Crystal, Space group, Case, Theory, Vacuum work function [eV]
Zr3NiO, Cmcm, "(130) surface, no spin", r2SCAN, 3.6
orthorhombic manganese boride Mn2B3, "Cmcm, #63", (151) surface, r2SCAN, 4.5
tetragonal Fe-Co compound Fe3Co4, "I4/mmm, #139", (001) surface, r2SCAN, 4.0
Ti3InN, Pm-3m, (310) surface, r2SCAN, 3.7
FeB-type TiSi, "Pnma, #62", (211) surface, r2SCAN, 4.1
AlV2O4, Fd-3m, (101) surface, r2SCAN, 2.8
tetragonal Tb-Cr-Al compound TbCr4Al8, "I4/mmm, #139", (001) surface, r2SCAN, 3.8
Pt5SiSb, P4/mmm, (001) surface, r2SCAN, 4.6
rhombohedral aluminum zirconium nitride Al2Zr5N3, "R-3m, #166", (01-15) surface, r2SCAN, 3.6
YPt2Zn4, P42/mnm, (100) surface, r2SCAN, 3.4
Hf2NbAl, Cmcm, (111) surface, r2SCAN, 3.7
trigonal La-Mg-Bi compound LaMg2Bi2, "P-3m1, #164", (10-12) surface, r2SCAN, 3.6